DFT results

Q: What does r²SCAN give for Pt₂HfIn (P6₃/mmc, hexagonal)?
A: The lightness (L*) is 66, the a* coordinate in CIELAB color space is 3, the b* is -10 and the CIELAB chroma is 11.

Task: estimate the r²SCAN result for InCrSeF2 (P4/mmm).
Answer: lightness (L*) 67, a* coordinate in CIELAB color space 10, b* 35 and CIELAB chroma 36

Task: estimate the r²SCAN result for Y₂PtCu (Pmc2₁, orthorhombic).
Answer: lightness (L*) 75, a* coordinate in CIELAB color space 4, b* 7 and CIELAB chroma 8

Q: What does r²SCAN give for ScZr₂Ga₉ (P4/mmm, tetragonal)?
A: The lightness (L*) is 81, the a* coordinate in CIELAB color space is -1, the b* is -4 and the CIELAB chroma is 4.

Q: What does r²SCAN give for Fe₃Ir (Immm, orthorhombic)?
A: The lightness (L*) is 79, the a* coordinate in CIELAB color space is 1, the b* is 3 and the CIELAB chroma is 3.

Task: estimate the r²SCAN result for NiAuS₂ (R-3m, rhombohedral).
Answer: lightness (L*) 68, a* coordinate in CIELAB color space -2, b* 2 and CIELAB chroma 3

Q: What does r²SCAN give for Ta₂Nb₅Pd₂ (P-1, triclinic)?
A: The lightness (L*) is 83, the a* coordinate in CIELAB color space is 1, the b* is 4 and the CIELAB chroma is 4.

Task: estimate the r²SCAN result for Hf₃NiRu₂GaAl₂ (Amm2, orthorhombic).
Answer: lightness (L*) 77, a* coordinate in CIELAB color space 4, b* -1 and CIELAB chroma 5

Task: estimate the r²SCAN result for Ca₂Pd₃AuAl₄ (P-4m2, tetragonal).
Answer: lightness (L*) 88, a* coordinate in CIELAB color space -3, b* 6 and CIELAB chroma 6

Q: What does r²SCAN give for LaAu₆Zn₆ (Immm, orthorhombic)?
A: The lightness (L*) is 87, the a* coordinate in CIELAB color space is -2, the b* is 5 and the CIELAB chroma is 5.

Task: estimate the r2SCAN+rVV10 result for Ca₄AuBi₂ (R-3m, rhombohedral).
Answer: lightness (L*) 69, a* coordinate in CIELAB color space -2, b* -15 and CIELAB chroma 15

Task: estimate the r²SCAN result for LuCoIr₂B₂ (Cmmm, orthorhombic).
Answer: lightness (L*) 78, a* coordinate in CIELAB color space -2, b* 7 and CIELAB chroma 8